| Formula | Symmetry | Theory | Result |
|---|---|---|---|
| intermetallic LaFeGa6 | P4/mmm, no. 123 | DFT-r2SCAN | C11 130 GPa; C12 48.4 GPa; C13 65.5 GPa; C33 136 GPa; C44 24.4 GPa; C66 29.7 GPa |
| Ce2I3Cl2 | C2/m, no. 12 | r²SCAN+U | DOS effective mass m_d* of the conduction band 19 m_0; N_c at room temperature 2.1e+21 cm⁻³; energy distance to the next-lowest conduction band with the same spin orientation 0.20 eV; hole mass 35 m_0; density of states effective mass of holes 16 m_0; 300 K effective density of valence-band states N_V 1.6e+21 cm⁻³ |